{"compound": "AgCuZnGeTe4(101) surface", "space_group": "I-4", "method": "r2SCAN+rVV10", "surface formation energy [J/m^2]": 0.49}
{"compound": "Ba2AgAu2", "space_group": "C2/m", "method": "r²SCAN", "mass density [g cm⁻³]": 8.30, "decomposition energy (negative if stable) [meV per atom]": 15, "energy of cohesion [eV/atom]": 3.40, "D(E_F) [per eV per atom]": 0.51}
{"compound": "In3Te2", "space_group": "R-3m", "method": "r2SCAN+rVV10", "incompressibility [GPa]": 36}
{"compound": "FeSi-type CrSi", "method": "PBEsol", "heat of formation [eV/atom]": -0.37, "experiment": "formation enthalpy -15 kcal/mol (298 K)"}
{"compound": "elpasolite Rb2NaGaF6", "system": "element: F, temperature: 770, vacancies: 2", "method": "PET-MAD corrected by r2SCAN, by classical dynamics", "remark": "an upper limit", "log₁₀ of the fluorine self-diffusion coefficient (or its upper limit) from molecular dynamics with a DFT-corrected interatomic potential at 770 K with 2% of F sites vacant [cm²/s]": -8.49, "log₁₀ of the MD-simulated 770 K F ionic conductivity σ (F vacancy fraction 2%, DFT-corrected machine-learning potential, may be an upper limit) [S/cm]": -3.54}
{"compound": "Fe21O23", "space_group": "P1", "method": "r2SCAN+U+rVV10", "shear modulus G [GPa]": 66, "Young modulus [GPa]": 176}
{"compound": "GdUSe4", "space_group": "Imm2", "method": "r²SCAN", "remark": "the magnetic order is undecided", "total magnetic moment per atom [μ_B/atom]": 1.53}
{"compound": "ZnIn2SnO6", "space_group": "R3", "method": "r2SCAN+rVV10", "incompressibility [GPa]": 183}
{"compound": "ThMn2Ge2", "space_group": "I4/mmm", "method": "r²SCAN", "heat of formation [eV/atom]": -0.60}
{"compound": "Fe2ReAl", "space_group": "P4/mmm", "method": "r²SCAN", "shear modulus G [GPa]": 101, "Young modulus [GPa]": 257}
{"compound": "double perovskite Sr2CuTeO6", "method": "r2SCAN+DMFT at 600 K, paramagnetic", "maximum instantaneous local moment along a single axis (DMFT) [Bohr magnetons]": 0.94, "largest long-lived local moment of the paramagnet along a single axis from dynamical mean-field theory [Bohr magnetons]": 0.86}
{"compound": "Co3Se4", "space_group": "C2/m", "method": "PBEsol+DMFT at 600 K with a fixed double counting, paramagnetic", "E_g (DMFT, paramagnetic) [eV]": 0.0, "mass enhancement m*/m from DFT+DMFT": 1.89, "Sommerfeld coefficient γ per formula unit from DMFT [mJ/(mol K²)]": 23.4, "maximum instantaneous local moment along a single axis (DMFT) [Bohr magnetons]": 1.59, "largest long-lived local moment of the paramagnet along a single axis from dynamical mean-field theory [Bohr magnetons]": 0.85}